First-principles data

Compound & Space group & System & Functional & Remark & Ionization potential [eV] & experiment \\
\hline
TiO2-II & Pbcn & (100) surface, 4.6 Å film & HSE03 & - & 8.8 & TiO2 (phase not stated): ionisation energy 7.3 eV \\
Pt$_{3}$SSe$_{5}$ & - & free-standing 2D crystal & GGA-PBEsol & doubtful & 5.9 & - \\